Simulation summary

At the RPBE on r2SCAN geometries level, K diffusion by exchange with a vacancy in hexagonal V<sub>2</sub>AlC (vanadium aluminium carbide) [P6<sub>3</sub>/mmc] (on the Al sublattice, in a pair with one Al vacancy) (remark: the same calculation in r2SCAN missed its lab check) shows an activation energy of diffusion at a fixed vacancy concentration of 0.26 eV.
At the optB86b-vdW on r2SCAN geometries level, K diffusion by exchange with a vacancy in cubic Mo<sub>3</sub>Al intermetallic [Pm-3n] (on the Mo sublattice, in a pair with one Mo vacancy) (remark: the same calculation in r2SCAN missed its lab check) shows an activation energy of diffusion at a fixed vacancy concentration of 2.05 eV.
At the optB86b-vdW on r2SCAN geometries level, Bi diffusion by exchange with a vacancy in cubic TaC (tantalum(IV) carbide) [Fm-3m] (on the C sublattice, in a pair with one C vacancy) (remark: the same calculation in r2SCAN missed its lab check; may not be converged with the cell's size) shows an activation energy of diffusion at a fixed vacancy concentration of 3.48 eV.
At the optB86b-vdW on r2SCAN geometries level, Rh diffusion by exchange with a vacancy in trigonal Ni<sub>2</sub>Al<sub>3</sub> intermetallic [P-3m1] (on the Ni sublattice, in a pair with one Ni vacancy) (remark: the same calculation in r2SCAN missed its lab check) shows an activation energy of diffusion at a fixed vacancy concentration of 2.56 eV.